Calculated properties

r²SCAN+rVV10 run on vacuum-separated HfO2 (110) slab containing 8 cation layers and constructed from the monoclinic structure (space group P21/c), 1 O per face in a 38 Å² surface unit cell, each replaced with 2 F (remark: not checked against measurements) finished: bond length averaged over surface fluorine atoms attached to 1 cation = 1.91 Å, Bader charge averaged over surface F atoms with 1 cation–F bond = -0.70 e, ⟨M–F⟩ bond length of 2-coordinated surface F atoms = 2.13 Å, average Bader charge of 2-fold coordinated surface F = -0.76 e, ⟨M–O⟩ bond length of 3-coordinated surface O atoms = 2.09 Å, average Bader charge of 3-fold coordinated surface O = -1.29 e
r²SCAN+rVV10 run on t-Hf0.5Zr0.5O2 (112) slab in vacuum (P42/nmc, 8 cation layers), indices based on a 3.6 × 3.6 × 5.2 Å unit cell, alternating Hf/Zr layers, 3 substitution(s) of 2 F for one O per 37 Å² on each side (remark: not checked against measurements; the film left that phase as it relaxed, and what it became depends on the search) finished: bond length averaged over surface fluorine atoms attached to 1 cation = 1.88 Å, Bader charge averaged over surface F atoms with 1 cation–F bond = -0.65 e, ⟨M–F⟩ bond length of 2-coordinated surface F atoms = 2.15 Å, average Bader charge of 2-fold coordinated surface F = -0.76 e, ⟨M–F⟩ bond length of 3-coordinated surface F atoms = 2.29 Å, average Bader charge of 3-fold coordinated surface F = -0.77 e